Calculations on the Be_Ga defect in rhombohedral GaInO₄Zn [R3m, #160] (ordered model, charge +1) with DFT-r2SCAN yield a nearest-neighbor Be–O distance of 1.62 angstrom, a Be–O stretching force constant for the nearest O atom of 6.0 eV/Å², a separation of beryllium from its 2nd nearest neighbouring oxygen atom of 1.67 angstrom, a Be–O stretching force constant for the 2nd nearest O atom of 5.3 eV/Å², a Be–O distance (3rd to 4th nearest O atoms) of 1.71 angstrom and a radial force constant per pair for the 3rd to 4th shortest Be–O distances of 1.9 eV/Å².